Task: estimate the DFT (r2SCAN) result for CuNi4Sc5 in P4/mmm.
Answer: electric field gradient V_zz at Cu 0.46 ×10²¹ V/m², EFG asymmetry (Cu) 0.00, magnitude of the Cu quadrupole coupling constant 2.44 MHz and highest pure quadrupole resonance frequency of copper 1.22 MHz

Q: What does r²SCAN+rVV10 give for Ho2CeCs2S6 in C2/m?
A: The electric field gradient V_zz at Cs is -13.5 ×10²¹ V/m², the EFG asymmetry (Cs) is 0.02, the magnitude of the Cs quadrupole coupling constant is 1.12 MHz, the highest pure quadrupole resonance frequency of cesium is 0.239 MHz, the electric field gradient V_zz at Ce is 7.57 ×10²¹ V/m² and the EFG asymmetry (Ce) is 0.02.

Q: What does DFT (r2SCAN) give for SnHfLiS4 in Imma?
A: The electric field gradient V_zz at Li is -0.02 ×10²¹ V/m², the electric field gradient V_zz at Hf is -9.03 ×10²¹ V/m², the EFG asymmetry (Hf) is 0.00, the magnitude of the Hf quadrupole coupling constant is 736 MHz, the highest pure quadrupole resonance frequency of hafnium is 158 MHz and the electric field gradient V_zz at Sn is 2.14 ×10²¹ V/m².

Task: estimate the DFT (r2SCAN) result for GaCoFe2N in P4/mmm.
Answer: electric field gradient V_zz at Fe -6.83 ×10²¹ V/m², EFG asymmetry (Fe) 0.56, electric field gradient V_zz at Co -1.35 ×10²¹ V/m², EFG asymmetry (Co) 0.00, magnitude of the Co quadrupole coupling constant 13.7 MHz and highest pure quadrupole resonance frequency of cobalt 2.94 MHz

Task: estimate the r²SCAN+rVV10 result for TaAgSrS4 in P21/m.
Answer: electric field gradient V_zz at Ag -7.27 ×10²¹ V/m², EFG asymmetry (Ag) 0.38, electric field gradient V_zz at Sr -4.21 ×10²¹ V/m², EFG asymmetry (Sr) 0.73, magnitude of the Sr quadrupole coupling constant 31.0 MHz and highest pure quadrupole resonance frequency of strontium 4.94 MHz

Task: estimate the DFT (r2SCAN) result for GaMoZr in Imma.
Answer: electric field gradient V_zz at Zr -2.55 ×10²¹ V/m², EFG asymmetry (Zr) 0.55, magnitude of the Zr quadrupole coupling constant 10.8 MHz, highest pure quadrupole resonance frequency of zirconium 3.08 MHz, electric field gradient V_zz at Mo 3.62 ×10²¹ V/m² and EFG asymmetry (Mo) 0.21

Q: What does r²SCAN+rVV10 give for Sr2NiIrGe2 in Ibam?
A: The electric field gradient V_zz at Sr is -3.98 ×10²¹ V/m², the EFG asymmetry (Sr) is 0.21, the magnitude of the Sr quadrupole coupling constant is 29.3 MHz, the highest pure quadrupole resonance frequency of strontium is 4.87 MHz, the electric field gradient V_zz at Ni is -2.08 ×10²¹ V/m² and the EFG asymmetry (Ni) is 0.29.

Q: What does DFT (r2SCAN) give for Pt3Hf3Sb4 in I-43d?
A: The electric field gradient V_zz at Hf is 7.15 ×10²¹ V/m², the EFG asymmetry (Hf) is 0.00, the magnitude of the Hf quadrupole coupling constant is 582 MHz, the highest pure quadrupole resonance frequency of hafnium is 125 MHz, the electric field gradient V_zz at Sb is -16.0 ×10²¹ V/m² and the EFG asymmetry (Sb) is 0.00.

Q: What does DFT (r2SCAN) give for CaMgPt2Al2 in P-3m1?
A: The electric field gradient V_zz at Ca is -1.60 ×10²¹ V/m², the EFG asymmetry (Ca) is 0.00, the magnitude of the Ca quadrupole coupling constant is 1.58 MHz, the highest pure quadrupole resonance frequency of calcium is 0.338 MHz, the electric field gradient V_zz at Mg is 0.67 ×10²¹ V/m² and the EFG asymmetry (Mg) is 0.00.

Task: estimate the DFT (r2SCAN) result for TiHfAsP in P-3m1.
Answer: electric field gradient V_zz at Hf -6.79 ×10²¹ V/m², EFG asymmetry (Hf) 0.00, magnitude of the Hf quadrupole coupling constant 553 MHz, highest pure quadrupole resonance frequency of hafnium 119 MHz, electric field gradient V_zz at Ti -1.50 ×10²¹ V/m² and EFG asymmetry (Ti) 0.00

Q: What does DFT (r2SCAN) give for ZnTiHf2 in P4/mmm?
A: The electric field gradient V_zz at Hf is -0.24 ×10²¹ V/m², the EFG asymmetry (Hf) is 0.00, the magnitude of the Hf quadrupole coupling constant is 19.4 MHz, the highest pure quadrupole resonance frequency of hafnium is 4.16 MHz, the electric field gradient V_zz at Ti is 2.95 ×10²¹ V/m² and the EFG asymmetry (Ti) is 0.00.

Q: What does r²SCAN+rVV10 give for Rb3Cl2F in Immm?
A: The electric field gradient V_zz at Cl is 0.76 ×10²¹ V/m², the EFG asymmetry (Cl) is 0.28, the magnitude of the Cl quadrupole coupling constant is 1.49 MHz, the highest pure quadrupole resonance frequency of chlorine is 0.757 MHz, the electric field gradient V_zz at F is 1.09 ×10²¹ V/m² and the EFG asymmetry (F) is 0.52.

Q: What does DFT (r2SCAN) give for In2CuTi in P4/mmm?
A: The electric field gradient V_zz at Ti is -0.34 ×10²¹ V/m², the EFG asymmetry (Ti) is 0.00, the magnitude of the Ti quadrupole coupling constant is 2.04 MHz, the highest pure quadrupole resonance frequency of titanium is 0.438 MHz, the electric field gradient V_zz at Cu is 2.35 ×10²¹ V/m² and the EFG asymmetry (Cu) is 0.00.

Q: What does DFT (r2SCAN) give for Mo2GeC in P63/mmc?
A: The electric field gradient V_zz at Mo is 0.39 ×10²¹ V/m², the EFG asymmetry (Mo) is 0.00, the magnitude of the Mo quadrupole coupling constant is 0.205 MHz, the highest pure quadrupole resonance frequency of molybdenum is 0.061 MHz, the electric field gradient V_zz at Ge is -15.5 ×10²¹ V/m² and the EFG asymmetry (Ge) is 0.00.

Task: estimate the r²SCAN+rVV10 result for CrGeOS in Amm2.
Answer: electric field gradient V_zz at S -2.25 ×10²¹ V/m², EFG asymmetry (S) 0.97, magnitude of the S quadrupole coupling constant 3.78 MHz and highest pure quadrupole resonance frequency of sulfur 2.17 MHz

Q: What does DFT (r2SCAN) give for chursinite (Hg3AsO4)?
A: The electric field gradient V_zz at As is -3.38 ×10²¹ V/m², the EFG asymmetry (As) is 0.60, the magnitude of the As quadrupole coupling constant is 25.4 MHz and the highest pure quadrupole resonance frequency of arsenic is 13.5 MHz.